DFT results

AgCuAs2Te2 (Pmn21), (100) surface, 6.5 Å film by SCAN (remark: doubtful: it includes the strain energy of another functional's geometry) => surface energy σ 0.24 J m-2